DFT results

Within DD-RSH-CAM, interstitial C in rhombohedral Bi2Te3 (space group R-3m) (remark: a lower state may be missing; a charge may not be stable; a further charge may be stable; this method missed its lab check) is found to have a highest stable charge of 4 e and a lowest stable charge of -2 e.
the gas-phase reaction GeCl2(py) → GeCl2 + pyridine (py: pyridine) was studied in ωB97M-V//PBE0-D3(BJ) (remark: not checked against measurements), where its bond dissociation enthalpy at 298 K equals 94.1 kJ/mol, its Gibbs energy of reaction at 298 K and 1 bar equals 46 kJ/mol, its Gibbs energy of reaction at 500 K and 1 bar equals 12 kJ/mol and its Gibbs energy of reaction at 700 K and 1 bar equals -21 kJ/mol.
ZrCl4 on unpassivated, bare W(110) (adsorbed as the whole molecule, 0.88 per square nanometre) was studied in r2SCAN+rVV10 (remark: partly dissociated, with a bond stretched by over 18%), where its shortest bond from adsorbate Zr to surface W equals 2.74 Å, its shortest bond from adsorbate Cl to surface W equals 2.55 Å and its largest change in Zr-Cl bond length on adsorption equals 0.613 Å.
An F atom (in ClF; bonded to Cl) of reacted ClF3 (split into ClF (on O) and 2 × F (on Hf)) on bare monoclinic HfO2(-111) (coverage 0.76 per nm²) was studied in r2SCAN+rVV10 (remark: other products may be lower), where its bond length F-Cl equals 1.67 Å and its height above the adsorbate-free surface's top heavy atom equals 3.1 Å.
Within rev-vdW-DF2 on r2SCAN+rVV10 geometries, single Fe atom on suspended graphene with a hexavacancy (one C6 ring missing) whose 6 rim atoms are each saturated with one F (remark: the same calculation in r2SCAN+rVV10 missed its lab check) is found to have an energy relative to the free atom (at the transition state for passing through) of -0.34 eV and an energy relative to an adatom on the pristine sheet (at the transition state for passing through) of 0.20 eV.
Bi-doped polar orthorhombic HfO2 (Pca2₁) with Bi on 12.5% of cation sites and charge-compensating vacancies on 3.12% of O sites (at zero stress, one Hf28Bi4O62 SQS realization, spatially uniform switching, roles of polar and spacer layers exchanged) was studied in HSE06 on r2SCAN+rVV10 geometries, where its calculated band gap (at the transition state) equals 4.0 eV.
Within PBEsol ΔSCF on r2SCAN+rVV10 geometries, a C atom (bonded to 3 H and O) of intact adsorbed MeOH on unpassivated germanium (100) in the p(2×2) tilted-dimer structure (0.78 nm⁻² coverage) (remark: less sure, as electrons probably drifted into a level that the hole pulls down) is found to have a core-level C 1s binding energy (from the vacuum level of the adsorbate-free surface, calibrated to one measured line) of 291.56 eV.
the reaction Al(acac)* → Al* + acac* on Rh(111) (acac: acetylacetonate) was studied in optB88-vdW//rev-vdW-DF2 (remark: this method puts whole depositions too far uphill), where its reaction energy (each species adsorbed separately) equals 1.41 eV.
Within binary-encounter-Bethe (BEB) theory on Hartree-Fock orbitals with an ωB97M-V threshold, gaseous HfCl(NH2)3 (name: triamidochlorohafnium) (remark: not checked against measurements; Hartree-Fock's electronic state may differ from DFT's) is found to have an electron-impact ionization rate coefficient (Maxwellian electrons, kT = 2 eV) of 3.5e-16 m³/s, an electron-impact ionization rate coefficient (Maxwellian electrons, kT = 3 eV) of 3e-15 m³/s, an electron-impact ionization rate coefficient (Maxwellian electrons, kT = 5 eV) of 2e-14 m³/s and an electron-impact ionization rate coefficient (Maxwellian electrons, kT = 10 eV) of 1e-13 m³/s.
Ru migration by the vacancy mechanism in Cu (space group Fm-3m) (path: the lowest for long-range travel, on Cu's site, paired with a vacancy of Cu) was studied in r2SCAN (remark: a rival form or path lies close; the same calculation in PBEsol missed its lab check), where its lowest principal value of the saddle's elastic dipole less the ground state's orientation average (positive if it expands the crystal) equals -3.5 eV, its middle principal value of the saddle's elastic dipole less the ground state's orientation average (positive if it expands the crystal) equals 0.7 eV and its highest principal value of the saddle's elastic dipole less the ground state's orientation average (positive if it expands the crystal) equals 6.3 eV.
Within PBEsol, the B step (close-packed, with a triangular microfacet) on the (111) surface of Al3Sc (L12 structure, unreconstructed, one layer high, from the vicinal (332) surface with terraces 13.3 Å wide, lowest-energy edge termination in PBEsol at midway chemical potentials, whose least coordinated atom is Al with 7 neighbours, with 0.33 fewer Sc atoms per period than the crystal and its terraces would have) is found to have a lowering of the step energy by relaxation (per period) of 136 meV, a number of missing neighbours per period (within 3.46 Å, beyond the terraces') of 4, a step period of 5.76 Å and a step height of 2.35 Å.
an interstitial O2 molecule in amorphous Ga-Zn oxide (Ga:Zn = 2:1) (at a site beside a void where it rests at charge 0 as a triplet O2 molecule, with O bonded to Zn at 2.34 Å, and O bonded to no metal) was studied in HSE06 (remark: a learned potential made the glass; not checked against measurements, and a related check on crystals missed; one site in one model; includes a lasting rearrangement of the glass), where its transition level below conduction band (0/-2) equals 0.92 eV and its transition level below conduction band (0/-1) equals 1.17 eV.
Within CCSD(T)//ωB97X-D3(BJ), gaseous V(O)H2 (name: dihydridooxovanadium) (remark: not checked against measurements) is found to have a vertical ionization energy of 9.12 eV, an adiabatic ionization energy (the cation is rearranged) of 7.45 eV, a vertical electron affinity of 1.00 eV, an adiabatic electron affinity of 1.88 eV and an anion vertical detachment energy of 2.10 eV.
the second intermediate in the aqueous cleavage of the In-O bond of [In(OH)3-OSi(OH)3]⁻ (a cluster model of a silicate of In) by H3PO4 (3 further explicit waters, etchant at 1 mol/L, a path on which the metal first binds the new group; at this point: with the bond whole and a new group other than water on the metal) was studied in B3LYP-D4/C-PCM, where its In-O distance (bond to the leaving group) equals 2.328 Å.
Bi on Sn's site in free-standing monolayer 1T-SnSe2 was studied in r2SCAN+rVV10 + SOC (remark: such values missed their lab check), where its transition level above valence band (+2/+1) equals -0.75 eV, its transition level below conduction band (+2/+1) equals 1.83 eV, its transition level relative to the vacuum level (+2/+1) equals -7.05 eV, its transition level above valence band (+1/0) equals -0.02 eV, its transition level below conduction band (+1/0) equals 1.09 eV and its transition level relative to the vacuum level (+1/0) equals -6.31 eV.
Al on Si's site in a stack of amorphous SiO2 between TaN(001) electrodes with 4.0 more O per nm² (2.4 Å from the electrode's outer plane at interface 1, at a site bonded to 4 O, 8.0×10¹³ per cm²) was studied in PBEsol (remark: one site in one model; the defect moves or rebonds away from this site; includes another atom's leaving its site; not checked against measurements), where its formation energy at the electrode's Fermi level (against fcc Al and Si) equals -0.95 eV.
An O vacancy (charge 0; 0.9 Å into the amorphous HfO2 from the interface; nearest its centre are Si at 1.4 Å, Hf at 1.9 Å and O at 2.5 Å) in a stack of HfO2-on-silicon system with (001) substrate orientation was studied in PBEsol on HSE06 geometries (remark: atoms' shifts narrowly missed their lab check; one small model of the interface), where its initial-state O 1s binding-energy shift caused by the defect (one atom 3.0 Å from the defect's centre) equals 0.16 eV, its initial-state O 1s binding-energy shift caused by the defect (mean over 2 atoms 3.4 Å from the defect's centre) equals 0.09 eV, its initial-state Hf 4f binding-energy shift caused by the defect (one atom 3.5 Å from the defect's centre) equals -0.10 eV, its initial-state Si 2p binding-energy shift caused by the defect (one atom 3.5 Å from the defect's centre) equals -0.05 eV, its initial-state O 1s binding-energy shift caused by the defect (mean over 2 atoms 3.6 Å from the defect's centre) equals 0.11 eV and its initial-state O 1s binding-energy shift caused by the defect (one atom 3.7 Å from the defect's centre) equals -0.08 eV.
A sulfur dopant on a selenium site (S_Se) in alpha-GeSe (space group Pnma, no. 62) was studied in r2SCAN+rVV10 with HSE06 band edges, where its only stable charge equals 0.00 e.
Within rev-vdW-DF2 on r2SCAN+rVV10 geometries, one Ir atom on free-standing graphene with a divacancy whose 4 rim atoms are replaced by N and O in turn (remark: the same calculation in r2SCAN+rVV10 missed its lab check) is found to have a binding energy (at its deepest site, against the free atom, positive if bound) of 4.81 eV and an energy relative to an adatom on the pristine sheet (at its deepest site) of -3.30 eV.
Within rev-vdW-DF2, cyclo-CH2CH2CH2CH2CH2/TiN(100) (N/Ti termination) (remark: this method missed its lab check on binding energies) is found to have a harmonic free energy of adsorption at 10 Pa (200 °C) of 0.70 eV, a harmonic free energy of adsorption at 10 Pa (300 °C) of 0.94 eV and a harmonic free energy of adsorption at 10 Pa (400 °C) of 1.17 eV.
CH3CH2CH2 adsorbed on N-terminated ε-TaN(10-11) was studied in optB88-vdW//rev-vdW-DF2 (remark: the same calculation in rev-vdW-DF2 missed its lab check), where its formation energy (against CH4(g) and H2(g)) equals 0.62 eV.
Within PBEsol, aluminum- and phosphorus-doped TiO2 anatase (1 Al and 1 P in place of titanium in 8 formula units) (space group P1, lowest-energy configuration sampled, fully relaxed at zero pressure, a ≤ b in the parent anatase frame, single domain, strain held fixed, 0 K) (remark: the same calculation in r2SCAN+rVV10 missed its lab check; the cell is polar, so this may be a frozen ferroelectric's response) is found to have a lowest principal static permittivity of 18.6, a middle principal static permittivity of 32.3 and a highest principal static permittivity of 43.3.
wurtzite Al0.75Sc0.25N with O on 6.25% of the anion sites and compensating vacancies on 2.08% of the cation sites ((0001) film at +3% biaxial strain, one quasi-random Al35Sc12N45O3 cell, single domain) was studied in LDA (remark: not checked against measurements), where its piezoelectric constant e33 equals 3.31 C/m², its piezoelectric constant e31 equals -0.62 C/m², its piezoelectric constant e15 equals -0.11 C/m² and its piezoelectric constant e31,f of a clamped film equals -3.38 C/m².
an isolated pair of neutral Sc and Xe atoms (lowest electronic state found, positive if the Xe end is positive) was studied in scalar-relativistic r2SCAN, where its dipole moment (0.6 Å apart) equals -1.51 D, its dipole moment (0.7 Å apart) equals -3.00 D, its dipole moment (0.8 Å apart) equals -1.92 D, its dipole moment (0.9 Å apart) equals -1.15 D, its dipole moment (1 Å apart) equals 0.47 D and its dipole moment (1.1 Å apart) equals 1.37 D.